Simulation summary

DD-PBE0 on HSE06 geometries gives a complex of a chlorine-on-carbon substitution and an interstitial fluorine atom in 4H-carborundum in #186 (4H polytype, charge -1, spin 1/2, on the hexagonal site of C, about C1 symmetry, nucleus: Cl with 3 Si at 2.03 to 2.53 Å and 1 F at 2.20 Å, part of the defect, 2.53 Å from the atom with the most spin) (remark: the sign means little, as η is near 1) a ³⁵Cl quadrupole coupling constant of 14.7 MHz.